Simulation summary

Within r²SCAN, Fe4Al3 [#139] is found to have a majority-minus-minority spin polarisation of the current of 0.00 %, a minimum plasma frequency over all directions of 2.21 eV, a maximum plasma frequency over all directions of 3.41 eV, a product of bulk resistivity and electron mean free path of 22.2 10⁻¹⁶ Ω m², a ρλ along the best axis of 18.6 10⁻¹⁶ Ω m² and a worst-axis ρλ product of 36.5 10⁻¹⁶ Ω m².